* alpha-cristobalite SiO2 in P41212, +2.25% shear strain between [110] and [001]: LDA reciprocal of the direction-averaged inverse hole effective mass 1.722 m_0
* Y$_4$BiAsO$_4$ in C2/m, No. 12, -1.5% uniaxial strain along [010]: MACE-MPA-0 (machine-learned potential) E(ε) − E(0) 1.151 meV/atom, σ (uniaxial, tension positive) -1.250 GPa